Simulation summary

## Pt1 Zr4 in I4/m
DFT-r2SCAN results
principal EFG component Vzz at the Zr site: 5.38 ×10²¹ V/m²
Zr-site field-gradient asymmetry parameter: 0.07
magnitude of the Zr quadrupole coupling constant: 22.9 MHz
highest zero-field quadrupole resonance frequency of the Zr nuclei: 6.87 MHz

## B1 Te2 Y5 in Pbam
r2SCAN+rVV10 results
DOS at the Fermi level (SOC included): 0.60 per eV per atom

## Ga1 Mg3 Pd4 in I4/mmm
DFT-r2SCAN results
average volume per atom: 15 Å³ per atom

## As1 Na1 O6 U1 in P-1
r2SCAN shifted to the HSE06 gap results
threshold energy for direct absorption of 1 per micrometer: 4.67 eV
calculated absorption onset relative to the band gap: 0.29 eV
threshold energy for direct absorption of 10 per micrometer: 5.38 eV
direct absorption coefficient at 589 nm: 0.00 per μm
ideal solar cell efficiency for a 0.5 μm thick absorber with direct absorption only: 0.0 %